At the r2SCAN level, a Ta4NiAl(102) slab (P4/mcc) (no spin) shows a surface formation energy of 2.91 J/m2.

At the r2SCAN level, the (001) surface of BaHf4N6 (Cmcm) shows a surface formation energy of 1.42 J/m2.

At the r2SCAN level, the (211) surface of CoB (Pnma) (no spin) shows a surface formation energy of 2.78 J/m2.

At the r2SCAN level, the (110) surface of Sr16HfGe15O48 (Fm-3m) (remark: may be polar) shows a surface formation energy of 1.59 J/m2.